compound  symmetry  system  functional  remark  result
cadmium chromium tin oxide CdCr2SnO6  R3, No. 146  -  PBEsol+DMFT  -  largest paramagnetic-state d-shell local moment at long times 2.924 Bohr magnetons; highest instantaneous on-site magnetic moment of the d electrons 3.058 Bohr magnetons
ScCo2  Fd-3m  on the lattice of UCo2  PBEsol+DMFT  -  largest paramagnetic-state d-shell local moment at long times 0.295 Bohr magnetons; highest instantaneous on-site magnetic moment of the d electrons 1.468 Bohr magnetons; mass enhancement factor 1.514
FePt3Ni12 intermetallic  P4/mmm, No. 123  -  PBEsol+DMFT  -  largest paramagnetic-state d-shell local moment at long times 2.546 Bohr magnetons; highest instantaneous on-site magnetic moment of the d electrons 2.760 Bohr magnetons
CaCuO2  Cmmm  -1.5% biaxial strain in the (010) plane  PBEsol+DMFT  -  largest paramagnetic-state d-shell local moment at long times 0.775 Bohr magnetons; highest instantaneous on-site magnetic moment of the d electrons 0.913 Bohr magnetons
Ni6In2SnSb  P-6m2  -  PBEsol+DMFT  -  largest paramagnetic-state d-shell local moment at long times 0.091 Bohr magnetons; highest instantaneous on-site magnetic moment of the d electrons 0.988 Bohr magnetons; mass enhancement factor 1.397
C4H24Cl2N8NiO8Se4  P-1, No. 2  -  PBEsol+DMFT  -  largest paramagnetic-state d-shell local moment at long times 1.836 Bohr magnetons; highest instantaneous on-site magnetic moment of the d electrons 1.884 Bohr magnetons
C6H23N3NiO7Se  P-1, No. 2  -  PBEsol+DMFT  -  largest paramagnetic-state d-shell local moment at long times 1.858 Bohr magnetons; highest instantaneous on-site magnetic moment of the d electrons 1.897 Bohr magnetons
IrCo6Ag5 intermetallic  Cmmm, No. 65  -  PBEsol+DMFT  -  largest paramagnetic-state d-shell local moment at long times 1.802 Bohr magnetons; highest instantaneous on-site magnetic moment of the d electrons 1.938 Bohr magnetons
V3NiS6  R-3  -  PBEsol+DMFT  -  largest paramagnetic-state d-shell local moment at long times 1.063 Bohr magnetons; highest instantaneous on-site magnetic moment of the d electrons 2.046 Bohr magnetons; mass enhancement factor 1.979
LaMn2SiN  Cmcm, No. 63  uniaxial [100] strain of +1.5%, laterally clamped  PBEsol+DMFT  -  largest paramagnetic-state d-shell local moment at long times 3.657 Bohr magnetons; highest instantaneous on-site magnetic moment of the d electrons 3.846 Bohr magnetons
Fe2Ru9Ag intermetallic  P4/mmm, No. 123  -  PBEsol+DMFT  -  largest paramagnetic-state d-shell local moment at long times 0.857 Bohr magnetons; highest instantaneous on-site magnetic moment of the d electrons 2.091 Bohr magnetons; mass enhancement factor 1.518
NbVNi4 intermetallic  Pmmn, No. 59  -  PBEsol+DMFT  -  largest paramagnetic-state d-shell local moment at long times 0.297 Bohr magnetons; highest instantaneous on-site magnetic moment of the d electrons 1.919 Bohr magnetons; mass enhancement factor 1.382
Hf2Pt2Co2ZnGa  P-4m2, No. 115  pressurized to 4.5 GPa  PBEsol+DMFT  -  largest paramagnetic-state d-shell local moment at long times 0.869 Bohr magnetons; highest instantaneous on-site magnetic moment of the d electrons 1.546 Bohr magnetons; mass enhancement factor 2.608
VTl2F4  I4/mmm  -3% biaxial strain in the (110) plane  PBEsol+DMFT  -  largest paramagnetic-state d-shell local moment at long times 2.956 Bohr magnetons; highest instantaneous on-site magnetic moment of the d electrons 2.997 Bohr magnetons
Ag2FeGeSe4  Pmn21, No. 31  -  PBEsol+DMFT  not the ground state  largest paramagnetic-state d-shell local moment at long times 3.797 Bohr magnetons; highest instantaneous on-site magnetic moment of the d electrons 3.854 Bohr magnetons
rubidium iron gallium fluoride RbFeGaF6  P312, No. 149  [0001], [1-100] shear strain component = +1.2%  PBEsol+DMFT  -  largest paramagnetic-state d-shell local moment at long times 3.925 Bohr magnetons; highest instantaneous on-site magnetic moment of the d electrons 3.934 Bohr magnetons
hafnium chromium nitride HfCrN  P4/nmm, No. 129  -  PBEsol+DMFT  -  largest paramagnetic-state d-shell local moment at long times 0.342 Bohr magnetons; highest instantaneous on-site magnetic moment of the d electrons 2.013 Bohr magnetons; mass enhancement factor 1.385
Hf6CoTe2  P-62m  -  PBEsol+DMFT  -  largest paramagnetic-state d-shell local moment at long times 0.073 Bohr magnetons; highest instantaneous on-site magnetic moment of the d electrons 1.440 Bohr magnetons; mass enhancement factor 1.040
BaV3O8  C2/m  on the lattice of CaV3O8  PBEsol+DMFT  -  largest paramagnetic-state d-shell local moment at long times 0.901 Bohr magnetons; highest instantaneous on-site magnetic moment of the d electrons 1.529 Bohr magnetons
ordered W0.5Mo0.5VSe4  Cm, No. 8  -  PBEsol+DMFT  -  largest paramagnetic-state d-shell local moment at long times 0.392 Bohr magnetons; highest instantaneous on-site magnetic moment of the d electrons 1.826 Bohr magnetons; mass enhancement factor 1.336
ordered Sr0.5Ca0.5NbO3  Pmn21, No. 31  +0.75% strain applied along the [010] axis  PBEsol+DMFT  -  largest paramagnetic-state d-shell local moment at long times 0.222 Bohr magnetons; highest instantaneous on-site magnetic moment of the d electrons 1.497 Bohr magnetons; mass enhancement factor 1.272
tantalum molybdenum sulfide TaMo2S4  C2/m, No. 12  same cell size and shape as VMo2S4  PBEsol+DMFT  -  largest paramagnetic-state d-shell local moment at long times 0.116 Bohr magnetons; highest instantaneous on-site magnetic moment of the d electrons 1.720 Bohr magnetons; mass enhancement factor 1.075
Nb2CS2  R-3m  +0.8% uniaxial strain along [11-20]  PBEsol+DMFT  -  largest paramagnetic-state d-shell local moment at long times 0.055 Bohr magnetons; highest instantaneous on-site magnetic moment of the d electrons 1.662 Bohr magnetons; mass enhancement factor 1.046
BaRh3Sn2  P6/mmm  -  PBEsol+DMFT  -  largest paramagnetic-state d-shell local moment at long times 0.041 Bohr magnetons; highest instantaneous on-site magnetic moment of the d electrons 1.097 Bohr magnetons; mass enhancement factor 1.101